When glassy 47.4Ta₂O₅·28.1Al₂O₃·15.8SiO₂·8.8HfO₂ is calculated with r²SCAN (remark: a learned potential made the glass), the static dielectric constant is 12.6.
When glassy 50SnO₂·28GeO₂·22ZnO is calculated with r²SCAN (remark: a learned potential made the glass), the static dielectric constant is 12.4.
We ran r²SCAN on glassy Sb₄₆S₅₄ (remark: a learned potential made the glass) and found that its static dielectric constant is 18.5.
We ran r2SCAN with HSE06's shift on amorphous Hf53Si27Ba20 oxide (remark: a learned potential made the glass) and found that its theoretical Tauc gap is 5.70 eV and its refractive index at 633 nm is 1.842.
When glassy 68SiO₂·25CaO·7ZnO is calculated with r²SCAN (remark: a learned potential made the glass), the static dielectric constant is 6.26.
When glassy 69.5ZrO₂·15.8SiO₂·5.3Al₂O₃·9.5TiO₂ is calculated with r2SCAN with HSE06's shift (remark: a learned potential made the glass), the theoretical Tauc gap is 4.79 eV and the refractive index at 633 nm is 2.042.
When glassy 72.6SiO₂·19B₂O₃·8.3ZnO is calculated with r2SCAN+rVV10 (remark: a learned potential made the glass), the density is 2.266 g/cm³, the Young's modulus is 42.0 GPa, the mean coordination of the cations is 3.66, the mean bond length is 1.574 Å and the formation energy is -2.75 eV/atom.
We ran r2SCAN with HSE06's shift on glassy Si₇₅H₂₅ (at.%, 1.947 g/cc) (remark: a learned potential made the glass; this method failed a lab check: refractive index) and found that its refractive index at 633 nm is 3.499.
When glassy 56HfO₂·44TiO₂ is calculated with r2SCAN+rVV10 (remark: a learned potential made the glass), the density is 7.108 g/cm³, the Young's modulus is 131 GPa, the mean coordination of the cations is 6.03, the mean bond length is 2.037 Å and the formation energy is -3.54 eV/atom.
When glassy As₄₄Se₅₆ is calculated with r²SCAN (remark: a learned potential made the glass), the static dielectric constant is 10.5.
We ran r2SCAN with HSE06's shift on glassy Ge₄₈As₁₃Te₃₉ (remark: a learned potential made the glass) and found that its refractive index at 1550 nm is 4.786.
We ran r²SCAN on glassy Ge₁₁Sb₈Se₈₁ (remark: a learned potential made the glass) and found that its static dielectric constant is 9.11.
When glassy 66.7SiO₂·20.7Al₂O₃·12.7B₂O₃ is calculated with r²SCAN (remark: a learned potential made the glass), the static dielectric constant is 4.69.
When glassy 90ZrO₂·10SiO₂ is calculated with r²SCAN (remark: a learned potential made the glass), the static dielectric constant is 21.5.
We ran r2SCAN with HSE06's shift on glassy Ga₂₇Ge₁₁Se₆₂ (remark: a learned potential made the glass) and found that its refractive index at 1550 nm is 2.557.
We ran r2SCAN+rVV10 on amorphous In64Sn24Ga12 oxide (remark: a learned potential made the glass) and found that its density is 6.658 g/cm³, its Young's modulus is 114 GPa, its mean coordination of the cations is 5.54, its mean bond length is 2.107 Å and its formation energy is -1.80 eV/atom.
We ran r2SCAN with HSE06's shift on amorphous Si73Al27 oxynitride with 63% N (remark: a learned potential made the glass) and found that its theoretical Tauc gap is 4.97 eV and its refractive index at 633 nm is 1.876.
When glassy Si₁₃Sb₃₂Te₅₅ is calculated with r²SCAN (remark: a learned potential made the glass), the static dielectric constant is 25.4.
We ran r2SCAN+D3 on amorphous Ge15S85 (remark: a learned potential made the glass) and found that its formation energy is -0.0877 eV/atom.
When glassy Hf₀.₉₁Si₀.₀₉O₁.₄₀₅N₀.₃₉₆ is calculated with r2SCAN with HSE06's shift (remark: a learned potential made the glass), the theoretical Tauc gap is 4.00 eV and the refractive index at 633 nm is 2.197.
When glassy 83TiO₂·17Nb₂O₅ is calculated with r2SCAN with HSE06's shift (remark: a learned potential made the glass), the theoretical Tauc gap is 4.08 eV and the refractive index at 633 nm is 2.368.
When glassy 54.5HfO₂·40.8ZrO₂·4.7La₂O₃ is calculated with r²SCAN (remark: a learned potential made the glass), the static dielectric constant is 21.4.
When glassy 20.8La₂O₃·37.6HfO₂·28.2SiO₂·13.4Nb₂O₅ is calculated with r²SCAN (remark: a learned potential made the glass), the static dielectric constant is 18.0.
When glassy Ge₄₃As₂₀Te₁₉Se₁₈ is calculated with r2SCAN+rVV10 (remark: a learned potential made the glass), the density is 5.053 g/cm³, the Young's modulus is 32.0 GPa, the mean coordination is 3.07, the mean bond length is 2.534 Å and the formation energy is 0.0171 eV/atom.